DFT results

| Crystal | System | Theory | Remark | Result |
|---|---|---|---|---|
| Au at the bcc Mo Σ3(110) twist grain boundary | one solute atom per 0.84 nm² | RPBE | only its sign in r2SCAN was checked against measurements | Rice-Wang change in the work of separation per solute atom (negative if embrittling) (solute left where the cleavage finds it) -1.31 eV |
| Ru at the fcc Ir Σ9 (221)[11̄0] symmetric tilt GB | one solute atom per 0.89 nm² | DFT-r2SCAN | only its sign was checked against measurements | Rice-Wang change in the work of separation per solute atom (negative if embrittling) (solute at its most stable site on either fracture surface) -0.07 eV; change in the work of separation per area (solute at its most stable site on either fracture surface) -0.01 J/m² |
| Mg substituting for Ti at the coincidence interface of C54 TiSi2(001) with Si-terminated 3C-SiC(111) | one solute atom per 0.59 nm², matched at 3:7 surface cells, rotated by 10.7°, SiC strained by 1.6% and 1%, with a the shortest axis and c the longest | DFT-r2SCAN | this method missed its lab check; an idealized interface, with no sites tried inside the SiC | Rice-Wang change in the work of separation per solute atom (negative if embrittling) (solute on the TiSi2 fracture surface) -1.13 eV; change in the work of separation per area (solute on the TiSi2 fracture surface) -0.31 J/m² |
| Cu_Al substitutional defect at the Σ7 (321)[1̄11] symmetric tilt GB in NiAl (CsCl type) | one solute atom per 0.92 nm² | DFT-r2SCAN | not checked against measurements | Rice-Wang change in the work of separation per solute atom (negative if embrittling) (solute at its most stable site on either fracture surface) 0.40 eV; change in the work of separation per area (solute at its most stable site on either fracture surface) 0.07 J/m²; free-surface segregation energy from a substitutional site in bulk NiAl (negative if bound) (solute at its most stable site on either fracture surface) 0.03 eV |
| S_Ti at the coincidence-site interface between C54 TiSi₂(001) and wz-AlN(0001̄) terminated by N | one solute atom per 0.79 nm², matched at 4:9 surface cells, rotated by 0.1°, AlN strained by 2.5% and 1.9%, with a the shortest axis and c the longest | DFT-PBEsol | the same calculation in r2SCAN missed its lab check; an idealized interface, with no sites tried inside the AlN; may depend strongly on the coverage; the conductor would break within itself first; the fracture surfaces are metastable | Rice-Wang change in the work of separation per solute atom (negative if embrittling) (solute on the TiSi2 fracture surface) -3.02 eV |
| Ru at the Cu(111)/Ta-terminated rock-salt TaN(111) coincidence interface | one solute atom per 0.72 nm², matched at 13:9 surface cells, rotated by 13.9°, TaN strained by -2.3% and -2.3% | DFT-r2SCAN | this method missed its lab check; an idealized interface, with no sites tried inside the TaN; the partner has distorted; the conductor would break within itself first | Rice-Wang change in the work of separation per solute atom (negative if embrittling) (solute on the TaN fracture surface) -0.40 eV; change in the work of separation per area (solute on the TaN fracture surface) -0.09 J/m² |
| Sn substituting for Si at the (211) twin boundary in C11b WSi₂ | one solute atom per 0.85 nm² | RPBE | not checked against measurements | Rice-Wang change in the work of separation per solute atom (negative if embrittling) (solute left where the cleavage finds it) -0.60 eV |
| interstitial F at the coincidence interface of tetragonal MoSi2(110) with O-terminated α-quartz SiO2(0001) | one solute atom per 1.59 nm², matched at 9:7 surface cells, rotated by 19°, SiO2 strained by 4.4% and 4% | RPBE | the same calculation in r2SCAN missed its lab check; an idealized interface, with no sites tried inside the SiO2; the partner has distorted; on the faces it's nearly two separate defects; the conductor would break within itself first; the fracture surfaces are metastable; the bare oxygen-rich face may have a lower form | Rice-Wang change in the work of separation per solute atom (negative if embrittling) (solute on the MoSi2 fracture surface) -0.34 eV |
| Si at the fcc Al Σ19(331)[11̄0] symmetric tilt grain boundary | one solute atom per 0.87 nm² | DFT-PBEsol | only its sign in r2SCAN was checked against measurements | Rice-Wang change in the work of separation per solute atom (negative if embrittling) (solute left where the cleavage finds it) 0.08 eV |
| F at the Σ17 (530)[001] symmetric tilt grain boundary in bcc W | one solute atom per 0.88 nm² | DFT-PBEsol | only its sign in r2SCAN was checked against measurements; a lower, rearranged form isn't counted | Rice-Wang change in the work of separation per solute atom (negative if embrittling) (solute at its most stable site on either fracture surface) -4.02 eV |
| C on an interstitial site at the (011) twin boundary in C54-structured TiSi₂ | one solute atom per 1.13 nm², with a the shortest axis and c the longest | DFT-PBEsol | not checked against measurements; the fracture surfaces are metastable | Rice-Wang change in the work of separation per solute atom (negative if embrittling) (solute at its most stable site on either fracture surface) -1.98 eV |
| Mn_Ni at the NiAl(110)//Ru(0001) CSL interface | one solute atom per 0.93 nm², matched at 8:15 surface cells, rotated by 30°, Ru strained by -0.2% and -2.2% | DFT-PBEsol | the same calculation in r2SCAN missed its lab check; an idealized interface, with no sites tried inside the Ru; the conductor would break within itself first | Rice-Wang change in the work of separation per solute atom (negative if embrittling) (solute on the Ru fracture surface) 1.09 eV |
| cobalt at the coincidence interface joining Rh(111) to a graphene bilayer | one solute atom per 0.81 nm², matched at 13:16 surface cells, rotated by 13.9°, graphene strained by -1.6% and -1.6% | rev-vdW-DF2 | the same calculation in r2SCAN missed its lab check; an idealized interface, with no sites tried inside the graphene | Rice-Wang change in the work of separation per solute atom (negative if embrittling) (solute on the Rh fracture surface) 0.01 eV |
| Ru substituting for Co at the coincidence interface of Si-terminated CoSi2(111) with Ta-terminated WC-type TaN(0001) | one solute atom per 0.86 nm², matched at 7:12 surface cells, rotated by 10.9°, TaN strained by -2.2% and -2.2% | DFT-PBEsol | the same calculation in r2SCAN missed its lab check; an idealized interface, with no sites tried inside the TaN; the conductor would break within itself first | Rice-Wang change in the work of separation per solute atom (negative if embrittling) (solute on the CoSi2 fracture surface) 0.56 eV |
| substitutional Mn on the Cu site at the coincidence-site interface of Al-terminated θ-CuAl₂(001) and N-terminated WC-structured TaN(0001) | one solute atom per 1.08 nm², matched at 3:15 surface cells, rotated by 15°, TaN strained by 0.1% and -3.7% | DFT-r2SCAN | this method missed its lab check; an idealized interface, with no sites tried inside the TaN; the fracture surfaces are metastable; the conductor would break within itself first | Rice-Wang change in the work of separation per solute atom (negative if embrittling) (solute on the CuAl2 fracture surface) -0.20 eV; change in the work of separation per area (solute on the CuAl2 fracture surface) -0.03 J/m² |
| Mg_Cu substitutional defect at the coincidence interface of θ-CuAl₂(001) terminated by Al and two graphene layers | one solute atom per 1.08 nm², matched at 3:20 surface cells, rotated by 15°, graphene strained by 3.5% and -0.4% | RPBE+D4 | the same calculation in r2SCAN missed its lab check; an idealized interface, with no sites tried inside the graphene; its dispersion energy is unsure; its electronic state is unsure; a lower, rearranged form isn't counted; may depend strongly on the coverage; a lower, rearranged form on a fracture surface isn't counted | Rice-Wang change in the work of separation per solute atom (negative if embrittling) (solute on the CuAl2 fracture surface) -0.20 eV |
| Ru atom replacing Si at the coincident-lattice interface between tetragonal WSi₂(110) and the Si-terminated (111) face of 3C-SiC | one solute atom per 0.71 nm², matched at 4:9 surface cells, rotated by 0.2°, SiC strained by -1.7% and -2.5% | DFT-PBEsol | the same calculation in r2SCAN missed its lab check; an idealized interface, with no sites tried inside the SiC; includes a transfer of charge that parted faces wouldn't have | Rice-Wang change in the work of separation per solute atom (negative if embrittling) (solute on the SiC fracture surface) 1.51 eV |